{"compound": "amorphous SiO2 with 4.1 OH per nm²", "system": "reaction O-H* + Ru(EtCp)2 → O-Ru(EtCp)* + EtCpH (Ru(EtCp)2 = bis(ethylcyclopentadienyl)ruthenium) at a full inhibitor layer of bis(dimethylamino)dimethylsilane (bound by SiMe2(NMe2)2 + H* → SiC4H12N* + C2H7N; 2.1 per nm²), less one molecule per cell,, 1.45 nm² cell, gas at 10 Pa", "method": "transition-state theory on r2SCAN+rVV10", "remark": "not checked against measurements; one patch of a glass that a learned potential made; the reference layer relaxed to a lower form; the slab has a lower form; with estimated vibrations", "lg(k_des/s⁻¹) for gaseous product desorption, T = 250 °C": 6.3, "log10 of the reactive uptake coefficient at 250 °C": -20.7}